Task: estimate the DFT-r2SCAN result for hexagonal WC (P-6m2) (isostructural with WC, tensile axis [2-1-10], superposed isotropic pressure held at 8 GPa, remaining stresses relaxed, stress and strain with respect to the hydrostatically compressed crystal).
Answer: strain enthalpy (at 1% tensile strain) 2.1 meV/atom, strain enthalpy (at 2.5% tensile strain) 12.6 meV/atom, strain enthalpy (at 5% tensile strain) 47.5 meV/atom, strain enthalpy (at 7.5% tensile strain) 100.8 meV/atom, strain enthalpy (at 10% tensile strain) 169.7 meV/atom and strain enthalpy (at 12.5% tensile strain) 250.5 meV/atom

Q: What does DFT-r2SCAN give for PtAl2 (Fm-3m) (fluorite-type structure, under a constant hydrostatic pressure of 8 GPa, in tension along [111], other stresses relaxed, stress and strain counted from the hydrostatic state) (remark: past the first instability in r2SCAN)?
A: The strain enthalpy (at 10% tensile strain) is 59.8 meV/atom, the strain enthalpy (at 12.5% tensile strain) is 88.4 meV/atom, the strain enthalpy (at 15% tensile strain) is 120.4 meV/atom, the strain enthalpy (at 17.5% tensile strain) is 156.4 meV/atom, the strain enthalpy (at 18.8% tensile strain) is 175.4 meV/atom and the strain enthalpy (at 20% tensile strain) is 194.6 meV/atom.

Q: What does DFT-r2SCAN give for cubic NbN (Fm-3m) ([111] tensile test at a constant confining pressure of 8 GPa, other stresses relaxed, stress and strain measured from the hydrostatically compressed state) (remark: in r2SCAN the structure is unstable, or nearly so, even before it's strained)?
A: The strain enthalpy (at 55% tensile strain) is 1923.3 meV/atom, the strain enthalpy (at 57.5% tensile strain) is 2070.8 meV/atom and the strain enthalpy (at 60% tensile strain) is 2216.2 meV/atom.

Task: estimate the DFT-r2SCAN result for cubic Ru (Fm-3m) ([11-2] shear on (111) at fixed hydrostatic p = 4 GPa, other σ_ij relaxed, σ and ε taken with respect to the unsheared state at p).
Answer: strain enthalpy (at 1.4% shear strain) 1.3 meV/atom, strain enthalpy (at 3.5% shear strain) 7.9 meV/atom and strain enthalpy (at 7% shear strain) 31.6 meV/atom